First-principles data

- monoclinic ZrO₂, chlorine-vacancy pair (Cl_{O}–V_{Zr}), charge -3, on the O site with 3 Zr at 2.05 to 2.16 Å, atom: Zr with 6 O at 2.06 to 2.26 Å and 1 Cl at 2.59 Å, 2.6 Å from the defect: r²SCAN ΔSCF (remark: such values missed their lab check, which had only other elements) Zr 3d core-electron binding energy shift (ΔCEBE) relative to the pristine lattice -0.47 eV, Zr 3d initial-state CLS vs. defect-free bulk -0.39 eV, ΔE_B(Zr 3d) due to final-state effects (vs. the pristine host) -0.08 eV
- ZrHfO₄ (space group Pc), hydrogen-oxygen pair (Hᵢ–Oᵢ), polar orthorhombic phase, Hf and Zr in alternate (001) planes, charge +1, on the O site with 2 Zr at 2.04 to 2.16 Å and 1 Hf at 2.13 Å, atom: Zr with 8 O at 2.10 to 2.34 Å, 2.1 Å from the defect: r²SCAN ΔSCF (remark: such values missed their lab check, which had only other elements) Zr 3d core-electron binding energy shift (ΔCEBE) relative to the pristine lattice 0.16 eV, Zr 3d initial-state CLS vs. defect-free bulk 0.17 eV, ΔE_B(Zr 3d) due to final-state effects (vs. the pristine host) -0.01 eV
- interface model of orthorhombic Hf₀.₅Zr₀.₅O₂(100) on a-SiO₂, Zr atom (bonded to 7 O at 2.02 to 2.31 Å; 2.2 Å from the defect's centre; 6.3 Å into the orthorhombic Hf0.5Zr0.5O2 from the interface) at an O vacancy (charge +2; 5.7 Å into the orthorhombic Hf0.5Zr0.5O2 from the interface) in a stack: HSE06 ΔSCF (remark: atoms' shifts narrowly missed their lab check; one small model of the interface; the alloy is an ordered stand-in; atoms move off their sites; the defect has rebonded away from its first site) ΔBE (Zr 3d, same atom, with defect minus without) 0.41 eV